{"compound": "Rb2CdGeTe4", "space_group": "I-42m, #121", "method": "r²SCAN+rVV10", "density ρ [g/cm³]": 5.17, "energy above the convex hull of competing phases [meV atom⁻¹]": -28, "cohesion energy [eV atom⁻¹]": 2.87}
{"compound": "Y6Mg5Sn", "space_group": "Cmmm, #65", "method": "DFT (r2SCAN)", "density ρ [g/cm³]": 3.94, "energy above the convex hull of competing phases [meV atom⁻¹]": 25, "cohesion energy [eV atom⁻¹]": 3.30, "DOS at the Fermi level [per eV per atom]": 0.88}
{"compound": "CaGaO(BO3)", "space_group": "Ccc2, #37", "method": "DFT (r2SCAN)", "density ρ [g/cm³]": 3.26, "energy above the convex hull of competing phases [meV atom⁻¹]": 12, "cohesion energy [eV atom⁻¹]": 5.89}
{"compound": "Ba2Cd2As3", "space_group": "C2/m", "method": "r²SCAN+rVV10", "density ρ [g/cm³]": 6.00, "energy above the convex hull of competing phases [meV atom⁻¹]": -1, "cohesion energy [eV atom⁻¹]": 3.30}
{"compound": "Fe2Co3Si", "space_group": "Cmmm, #65", "method": "DFT (r2SCAN)", "density ρ [g/cm³]": 7.85, "energy above the convex hull of competing phases [meV atom⁻¹]": 43, "cohesion energy [eV atom⁻¹]": 5.00, "DOS at the Fermi level [per eV per atom]": 0.29}
{"compound": "ZnMnCr4S8", "space_group": "F-43m, #216", "method": "DFT (r2SCAN)", "density ρ [g/cm³]": 3.83, "cohesion energy [eV atom⁻¹]": 4.11}
{"compound": "KTlGeS3", "space_group": "C2/m, #12", "method": "r²SCAN+rVV10", "density ρ [g/cm³]": 4.21, "energy above the convex hull of competing phases [meV atom⁻¹]": 0, "cohesion energy [eV atom⁻¹]": 3.57}
{"compound": "K2SiN2", "space_group": "Ibam, #72", "method": "DFT (r2SCAN)", "density ρ [g/cm³]": 2.71, "energy above the convex hull of competing phases [meV atom⁻¹]": 6, "cohesion energy [eV atom⁻¹]": 3.90}
{"compound": "Sc4BiS2", "space_group": "Cmcm, #63", "method": "DFT (r2SCAN)", "density ρ [g/cm³]": 5.15, "energy above the convex hull of competing phases [meV atom⁻¹]": 9, "cohesion energy [eV atom⁻¹]": 4.96, "DOS at the Fermi level [per eV per atom]": 0.38}
{"compound": "LiCu8", "space_group": "P-1", "method": "r²SCAN+rVV10", "density ρ [g/cm³]": 8.39, "energy above the convex hull of competing phases [meV atom⁻¹]": 5, "cohesion energy [eV atom⁻¹]": 3.84, "DOS at the Fermi level [per eV per atom]": 0.28}
{"compound": "cristobalite-type BAsO4", "method": "r²SCAN+rVV10", "density ρ [g/cm³]": 3.72, "cohesion energy [eV atom⁻¹]": 5.28, "lab value": "density 3.642 g/cm³ (tetragonal, calculated from X-ray cell)"}
{"compound": "ZnHPO4·H2O", "space_group": "P-1", "method": "r²SCAN+rVV10", "density ρ [g/cm³]": 3.18, "energy above the convex hull of competing phases [meV atom⁻¹]": -1, "cohesion energy [eV atom⁻¹]": 4.37}